[PBEsol] Ca-Pd-In compound CaPdIn2, (001) surface slab, thickness ≈ 8 Å, Cd substituted for the outermost In: avg. NN distance rNN = 2.793 Å, out-of-plane distance between the outermost atoms = 6.846 Å, distance from a substituted site to the nearest host atom in the film = 2.755 Å
[LDA] monoclinic HfSn3S2Se6 [P2/m], Te-on-S substitution, 1 in every 4 substituted (remark: doubtful: it includes the strain energy of another functional's geometry): energy of substitution = 0.8 eV
[HSE06] monoclinic gadolinium ruthenium oxide GdRuO4 [P21/c] (remark: not the ground state; doubtful: it includes the strain energy of another functional's geometry): heat of formation = -2.0 eV atom⁻¹
[HSE06] monoclinic Cs2Cd2OSe2(010) surface [C2/m], 6.5 Å thick: calculated direct band gap = 2.537 eV
[SevenNet-l3i5 (machine-learned potential)] chalcopyrite copper aluminum sulfide [I-42d], Cr-on-Cu substitution, 1 in every 10 substituted: energy of substitution = 0.9 eV
[HSE06] CrB2 [P63/mmc], neutral B vacancy (site 2 of 3), 48-atom cell, B-rich (remark: doubtful: it includes the strain energy of another functional's geometry): E_f = 1.6 eV
[SOGGA] monoclinic Ta4Pt4SiGe3 [Cm]: cell volume per atom = 16 A^3/atom
[MACE-MPA-0 (machine-learned potential)] monoclinic Cr4CP3 [C2]: heat of formation = -0.1 eV atom⁻¹
[r2SCAN] orthorhombic Rb2KOCl(110) surface [Cmcm], 15.8 Å thick: electron affinity (EA) = 0.8 eV
[LDA] trigonal ordered In0.5Al0.5As(11-20) surface [P3m1], 8.3 Å thick: electron affinity (EA) = 4.0 eV
[PBEsol] tetragonal Mg-Pt-In compound MgPt2In [P4/mmm], Pb-on-In substitution, 1 in every 8 substituted: electronic density of states near the Fermi level (within about 0.4 eV) = 0.308 states/eV per atom
[AM05] CrB-type molybdenum monoboride(100) surface, 9.4 Å thick: electronic density of states near the Fermi level (within about 0.2 eV) = 0.560 states/eV per atom
[HSE06] zirconium palladium selenide Zr6PdSe2, (10-10) surface slab, thickness ≈ 13 Å, indices referred to the ordered cell, Sn substituted for the outermost Zr: electronic density of states near the Fermi level (within about 0.2 eV) = 0.384 states/eV per atom
[PET-MAD-S 1.6 (machine-learned potential)] trigonal Ta-Mo compound TaMo2 [P-3m1], neutral Ta-site vacancy, in the molybdenum-rich limit, using a cell of 36 atoms: E_f = 4.0 eV
[PBEsol] monoclinic Hf6CN5 [P2/m], neutral antisite C on the N sublattice (site 3 of 3), calculated in a cell of 24 atoms: electronic density of states near the Fermi level (within about 0.4 eV) = 0.228 states/eV per atom
[HSE06] cubic Ti-Ir-Bi compound Ti6IrBi [Pm-3], Co-on-Ir substitution, 1 in every 4 substituted: electronic density of states near the Fermi level (within about 0.4 eV) = 0.588 states/eV per atom
[SCAN] monoclinic ordered WSe0.25S1.75 [Cm] (remark: doubtful: it includes the strain energy of another functional's geometry): ΔH_mix relative to WSe2 (P63/mmc) and WS2 (P63/mmc) = 1.706 meV/atom
[r2SCAN] AgCuNiSn [P21/m]: electronic density of states near the Fermi level (within about 0.2 eV) = 0.387 states/eV per atom
[rVV10] rhombohedral LaH2I [R-3m] (remark: without LO-TO splitting): highest optical phonon frequency at Γ = 1021 cm-1
[r2SCAN] tetragonal V-Rh compound V8Rh [I4/mmm]: a = 8.913 Å, unit cell dimension c = 2.992 Å
[PBEsol] Y2IrGa3 [P63/mmc]: bulk elastic modulus = 115 GPa
[r2SCAN] MgScZr2 [Pmm2], (110) surface, 5.1 Å film: electronic density of states near the Fermi level (within about 0.2 eV) = 1.122 states/eV per atom
[PBEsol] orthorhombic Ta-Rh compound TaRh2 [Cmmm]: heat of formation = -0.6 eV atom⁻¹
[SCAN+rVV10] trigonal CrWCN(11-20) surface [P3m1], 4.2 Å thick: net spin moment = 0.3 Bohr magnetons per atom